- ZrSiO4 (I41/amd), vacancy of Zr next to interstitial H, charge -1, C1 symmetry, local vibrational mode: the highest of 3, mainly a stretch of O-H: r²SCAN (remark: the neighbours' giving way would lower it by roughly 2%) 1D anharmonic fundamental frequency along this mode 3321 1/cm, anharmonic first-overtone frequency 6424 1/cm, ν_anh(0→1) with D replacing H 2464 1/cm, ν(H)/ν(D) (anharmonic) 1.348, anharmonic frequency shift relative to the harmonic value -5.8 %